Simulation summary

| Compound | Space group | Functional | Result |
|---|---|---|---|
| tetragonal HeBa<sub>4</sub>Sc<sub>4</sub>O<sub>10</sub> | P4/mmm, no. 123 | r²SCAN | volume 15.0 Å³/atom |
| Cs6As2Se7 | P-1 | DD-RSH-CAM | theoretical band gap by DD-RSH-CAM 2.63 eV |
| TcB3O8 | P212121 | r2SCAN+rVV10 | formation energy -2.09 eV/atom |
| (001) β-K2SO4-type Ba<sub>2</sub>SiO<sub>4</sub> surface | - | r²SCAN | ionization energy 3.93 eV |